Computed values

compound; case; functional; remark; classical electron-capture energy barrier from the crossing of the configuration-coordinate curves, initial charge 0 [eV]
m-HfO2; zirconium-on-hafnium substitution (ZrHf), net spin 0 μB at charge 0 and 1 μB at charge -1; HISS; such barriers missed their lab check, and real ones can be far lower; 0.10